First-principles data

1. ScIr2In (Fm-3m), tin-on-indium substitution, 1 in 8: r2SCAN+SOC density of states within about 0.4 eV of the Fermi level 0.430 states/eV per atom
2. CaNbSi2O7 (C2): rev-vdW-DF2 density of states within about 0.4 eV of the Fermi level 0.573 states/eV per atom
3. Ta3Si2 (P4/mbm): DFT-LDA density of states within about 0.4 eV of the Fermi level 0.540 states/eV per atom
4. Ta5CrC6 (P-1), neutral carbon interstitial, 36-atom cell: DFT (PBEsol) density of states within about 0.4 eV of the Fermi level 0.353 states/eV per atom, spin polarisation near the Fermi level 8.28 %, net spin moment of the cell 4.886 μB, largest spin moment on one atom 1.700 μB
5. Sc4CN (C2/m), neutral nitrogen-on-carbon antisite defect, 36-atom cell: r2SCAN meta-GGA density of states within about 0.4 eV of the Fermi level 0.592 states/eV per atom
6. Nb2W2S5Te3 (P3m1), neutral S-on-Te antisite (site 2 of 3), 36-atom cell: rVV10 density of states within about 0.4 eV of the Fermi level 0.474 states/eV per atom
7. Zr2GaB (R-3m): r2SCAN+SOC density of states within about 0.4 eV of the Fermi level 0.496 states/eV per atom
8. La2AuAl6Ge4 (R-3m), neutral Al-on-Ge antisite (site 1 of 2), 52-atom cell: r2SCAN meta-GGA density of states within about 0.4 eV of the Fermi level 0.263 states/eV per atom
9. Hf2TaS5Te (P3m1): SCAN+rVV10 density of states within about 0.4 eV of the Fermi level 0.323 states/eV per atom
10. LaPd5Ge2 (C2/m): DFT (PBEsol) density of states within about 0.4 eV of the Fermi level 0.469 states/eV per atom
11. Ba2Cu4Zn5 (C2/m), Pt substituting for Cu (next to 2 Cu and 4 Zn), 12.5% Pt: r2SCAN+SOC density of states within about 0.4 eV of the Fermi level 0.436 states/eV per atom
12. Ba2Rh3PdSb4 (P-4m2), neutral antimony-on-rhodium antisite defect (5-fold site), 30-atom cell: HSE06 hybrid DFT density of states within about 0.4 eV of the Fermi level 0.433 states/eV per atom